First-principles data

When the gas-phase EI fragmentation of Mg(allyl) giving [allyl]⁺ + Mg + 2e⁻ is calculated with PBE0-D3(BJ)//ωB97X-D3(BJ) (remark: not checked against measurements), the reaction threshold energy from thermochemistry at 0 K is 8.83 eV.
When the GeF2 + Cl⁻ channel of DEA to gaseous GeF2Cl is calculated with PBE0-D3(BJ)//ωB97X-D3(BJ) (remark: not checked against measurements), the reaction threshold energy from thermochemistry at 0 K is -1.78 eV.
When the gas-phase dissociative ionization e⁻ + PGMEA → CH3OCH2CHCH3⁺ (rearranged) + OAc + 2 e⁻ (parent molecule: 1-methoxy-2-propyl acetate) is calculated with r2SCAN-D4//ωB97X-D3(BJ), the reaction threshold energy from thermochemistry at 0 K is 9.35 eV.
When the gas-phase dissociative ionization e⁻ + Nb(O)Me2 → Nb(O)Me + CH3⁺ + 2 e⁻ is calculated with CCSD(T)//ωB97X-D3(BJ) (remark: not checked against measurements; some of this molecule's thresholds have a large triples correction), the reaction threshold energy from thermochemistry at 0 K is 12.81 eV.
We ran B2GP-PLYP-D3(BJ)//ωB97X-D3(BJ) on the SiHF + I⁺ + 2e⁻ channel in the electron ionization of gas-phase SiHFI (remark: not checked against measurements) and found that its reaction threshold energy from thermochemistry at 0 K is 12.22 eV.
We ran CCSD(T)//ωB97X-D3(BJ) on the RuCl(CO) + Cl⁻ channel of DEA to gaseous RuCl2(CO) (remark: not checked against measurements; a ground state's spin is unsure) and found that its reaction threshold energy from thermochemistry at 0 K is -0.19 eV.
When the reaction CoF(CO)3(g) + e⁻ → Co(CO)3⁺(g) + F⁻(g) + e⁻ is calculated with ωB97M-V//ωB97X-D3(BJ) (remark: not checked against measurements; a ground state's spin is unsure), the reaction threshold energy from thermochemistry at 0 K is 7.87 eV.
We ran B2GP-PLYP-D3(BJ)//ωB97X-D3(BJ) on the gas-phase dissociative electron attachment e⁻ + SbH2Et → SbH2⁻ + C2H5 (remark: not checked against measurements) and found that its reaction threshold energy from thermochemistry at 0 K is 0.97 eV.
We ran ωB97M-V//ωB97X-D3(BJ) on the gas-phase dissociative electron attachment e⁻ + SiMeF3 → SiF3⁻ + CH3 (remark: not checked against measurements) and found that its reaction threshold energy from thermochemistry at 0 K is 1.89 eV.
When dissociative electron attachment to gas-phase CH2FI yielding CH2I⁻ + F is calculated with r2SCAN-D4//ωB97X-D3(BJ) (remark: not checked against measurements), the reaction threshold energy from thermochemistry at 0 K is 3.53 eV.
We ran PBE0-D3(BJ)//ωB97X-D3(BJ) on the gas-phase dissociative electron attachment e⁻ + SiH3(Me-amd) → SiH3 + Me-amd⁻ (Me-amd: N,N'-dimethylacetamidinato) (remark: not checked against measurements) and found that its reaction threshold energy from thermochemistry at 0 K is 2.15 eV.
When the gas-phase dissociative ionization e⁻ + BF2Br → BF2 + Br⁺ + 2 e⁻ is calculated with CCSD(T)//ωB97X-D3(BJ) (remark: not checked against measurements), the reaction threshold energy from thermochemistry at 0 K is 16.05 eV.
We ran ωB97M-V//ωB97X-D3(BJ) on the gas-phase ion-pair formation e⁻ + (COF)2 → FCO⁺ + FCO⁻ (much stretched) + e⁻ (parent molecule: oxalyl fluoride) (remark: not checked against measurements) and found that its reaction threshold energy from thermochemistry at 0 K is 10.62 eV.
We ran r2SCAN-D4//ωB97X-D3(BJ) on the ionizing electron–Rh(SiH3)(CO)3 collision in the gas phase that yields the Rh(SiH3)(CO)2 cation, a neutral CO fragment and 2 free electrons (remark: not checked against measurements) and found that its reaction threshold energy from thermochemistry at 0 K is 9.57 eV.
When the reaction B2Br4(g) + e⁻ → BBr2⁺(g) + BBr2(g) + 2e⁻ (parent molecule: diboron tetrabromide) is calculated with B2GP-PLYP-D3(BJ)//ωB97X-D3(BJ) (remark: not checked against measurements), the reaction threshold energy from thermochemistry at 0 K is 11.37 eV.
We ran PBE0-D3(BJ)//ωB97X-D3(BJ) on the EI fragmentation of gaseous Fe(NO) to Fe⁺ (Fe(NO) + e⁻ → Fe⁺ + NO + 2e⁻) (remark: not checked against measurements; a ground state's spin is unsure) and found that its reaction threshold energy from thermochemistry at 0 K is 9.02 eV.
We ran ωB97M-V//ωB97X-D3(BJ) on the gas-phase dissociative ionization e⁻ + GeHMeCl2 → GeHMeCl + Cl⁺ + 2 e⁻ (remark: not checked against measurements) and found that its reaction threshold energy from thermochemistry at 0 K is 17.17 eV.
When the gas-phase dissociative ionization e⁻ + CF3CF2CHF2 → n-C3F7 + H⁺ + 2 e⁻ (parent molecule: 1,1,1,2,2,3,3-heptafluoropropane) is calculated with r2SCAN-D4//ωB97X-D3(BJ), the reaction threshold energy from thermochemistry at 0 K is 17.69 eV.
When NiI(g) + e⁻ → Ni(g) + I⁻(g) is calculated with r2SCAN-D4//ωB97X-D3(BJ) (remark: not checked against measurements; an electronic state is unsure), the reaction threshold energy from thermochemistry at 0 K is -0.19 eV.
We ran CCSD(T)//ωB97X-D3(BJ) on the RuF2(NH2) + F⁺ + 2e⁻ channel in the electron ionization of gas-phase RuF3(NH2) (remark: not checked against measurements; a ground state's spin is unsure) and found that its reaction threshold energy from thermochemistry at 0 K is 20.87 eV.
We ran r2SCAN-D4//ωB97X-D3(BJ) on the gas-phase dissociative ionization e⁻ + OsOCl → OsO + Cl⁺ + 2 e⁻ (remark: not checked against measurements; a ground state's spin is unsure; lacks the spin-orbit correction) and found that its reaction threshold energy from thermochemistry at 0 K is 17.53 eV.
We ran ωB97M-V//ωB97X-D3(BJ) on the gas-phase dissociative electron attachment e⁻ + IrCp(PH3) → Ir(PH3) + Cp⁻ (remark: not checked against measurements) and found that its reaction threshold energy from thermochemistry at 0 K is 1.46 eV.
When the gas-phase dissociative ionization e⁻ + SiF3(acac) → SiF3⁺ + acac + 2 e⁻ (acac: acetylacetonato) is calculated with B2GP-PLYP-D3(BJ)//ωB97X-D3(BJ) (remark: not checked against measurements), the reaction threshold energy from thermochemistry at 0 K is 13.90 eV.
When the gas-phase dissociative ionization e⁻ + AlMe2(NH3) → AlMe2⁺ + NH3 + 2 e⁻ is calculated with r2SCAN-D4//ωB97X-D3(BJ) (remark: not checked against measurements), the reaction threshold energy from thermochemistry at 0 K is 7.14 eV.